| crystal | symmetry | system | theory | remark | thermoelectric power at room temperature and a carrier density of 1e+18 cm⁻³ [uV/K] | thermoelectric power at room temperature and a carrier density of 1e+19 cm⁻³ [uV/K] | thermoelectric power at room temperature and a carrier density of 1e+20 cm⁻³ [uV/K] | thermoelectric power at room temperature and a carrier density of 1e+21 cm⁻³ [uV/K] |
|---|---|---|---|---|---|---|---|---|
| AsCuNa<sub>2</sub> | Cmcm | p-type conduction | r²SCAN with spin–orbit coupling | The undoped crystal's own electrons and holes change the coefficient by 10 μV/K or more up to 10¹⁹ per cm³ at 900 K, and the second set's often at heavier doping and lower temperature too. Those values hang on the gap, and on giving electrons and holes the same relaxation time. r2SCAN usually makes a gap too narrow. HSE06 gives these bands a gap of 1.27 eV | 553 | 362 | 201 | 54 |
| ZnInAlF6 | Imma | electrons | HSE06 with spin–orbit coupling | - | -602 | -405 | -216 | -83 |
| Mg(ClO<sub>3</sub>)<sub>2</sub>·2H<sub>2</sub>O | P2<sub>1</sub>/c | electrons in the conduction band | HSE06 with spin–orbit coupling | - | -663 | -465 | -271 | -108 |
| Ba<sub>4</sub>N<sub>4</sub>Zr | P-1 | electrons in the conduction band | HSE06 with spin–orbit coupling | - | -517 | -320 | -139 | -23 |